Calculated properties

Compound; Symmetry; Theory; Result
hexagonal CaGa2Pd4Y; P-6m2; r2SCAN meta-GGA; "unscreened plasma energy of free electrons 5.42 eV; least unscreened plasma energy over polarisations 4.04 eV; lowest plasmon 11.97 eV; plasmonic quality −ε1/ε2 at 633 nm 0.61; sunlight absorbed by an opaque piece 34 %; daylight through a 10 nm film 46 %"
Y6Ni2Ru; Immm; r2SCAN meta-GGA; "reflectance (450 nm) 53 %; reflectance (550 nm) 54 %; reflectance (633 nm) 56 %; reflectance (650 nm) 56 %"